DFT results

| Compound | Theory | Remark | Activation barrier relative to the adsorbed reactant [eV] |
|---|---|---|---|
| elementary step SiFI2* + * → SiI2* + F* on C54-TiSi2(111) with Si termination | optB88-vdW//rev-vdW-DF2 | the same calculation in rev-vdW-DF2 missed its lab check | 0.52 |